{"compound": "free-standing (111) slab of monoclinic (P21/c) HfO2 with 2 cation layers", "system": "adsorbate density 4 H2O/49 Å² on each face", "method": "r²SCAN on r²SCAN+rVV10 geometries", "remark": "the same calculation in r2SCAN+rVV10 missed its lab check", "surface energy γ (mean of both faces, relative to the crystal and free H2O at 0 K) [J m-2]": -0.19, "ΔE_ads per H2O vs. the bare slab (exothermic if negative) [eV]": -1.250}
{"compound": "unsupported (010) nanosheet comprising 6 cationic layers of orthorhombic Pca21-ZrO2", "system": "polar c axis, 1 O adsorbed as peroxide per 27 Å² cell on each surface", "method": "one-shot HSE06 on r²SCAN+rVV10 orbitals and geometries", "remark": "not checked against measurements", "surface energy γ (mean of both faces, relative to the crystal and free O2 at 0 K) [J m-2]": 1.91, "energy measured from the monoclinic (P21/c) bulk and a reservoir of free O2 at 0 K [meV per cation]": 594.0, "parent-crystal ΔE vs. bulk monoclinic (P21/c) [meV per cation]": 62.4, "adsorption energy per O atom as peroxide, relative to the bare film and O2 (negative if favorable) [eV]": 0.264, "ionisation energy minus that of the adsorbate-free film (taken from the bulk valence band edge, mean of both sides) [eV]": 0.03}
{"compound": "free-standing Hf0.5Zr0.5O2 slab (parent phase: tetragonal P42/nmc, orientation: (101), cation layers: 5)", "system": "4 HF adsorbed on each side of the slab per 45 Å² cell, Hf and Zr on alternating planes, indexed to a 3.6 × 3.6 × 5.2 Å bulk cell", "method": "LDA on r²SCAN+rVV10 geometries", "remark": "not checked against measurements; it may have no barrier to the lower form; only metastable", "surface energy γ (mean of both faces, relative to the crystal and free HF at 0 K) [J m-2]": -1.15, "energy measured from the monoclinic (P21/c) bulk and a reservoir of free HF at 0 K [meV per cation]": -238.8, "ΔE_ads per HF vs. the bare slab (exothermic if negative) [eV]": -1.824}